First-principles data

We ran PBEsol on the (010) surface of In2Ga3As3Sb2 (space group Cm) (4.2 Å film) and found that its calculated bandgap energy is 1.2 eV.
When Fe2Pd5 (space group C2/c, no. 15) is calculated with HSE06, the calculated bandgap energy is 0.0 eV.
We ran HSE06 on Hf2ZnN (space group Cmcm, no. 63) and found that its calculated bandgap energy is 0.0 eV.
We ran PBEsol on Rb2K2AuBr2Cl (space group P2/m, no. 10) and found that its calculated bandgap energy is 3.2 eV.
When the (001) surface of TiTa2W2Mo4 (space group C2/m) (13.4 Å film) is calculated with r2SCAN, the calculated bandgap energy is 0.0 eV.
When the (100) surface of Zr2PdSi2 (space group Immm) (5.7 Å film) is calculated with r2SCAN, the calculated bandgap energy is 0.0 eV.
When the (001) surface of SnGe2 (space group I41/amd) (4.5 Å film, hydrogen-capped) is calculated with r2SCAN, the calculated bandgap energy is 2.6 eV.
When a free-standing 2D crystal of Sn3Ge3S4Se8 is calculated with LDA, the calculated bandgap energy is 0.3 eV.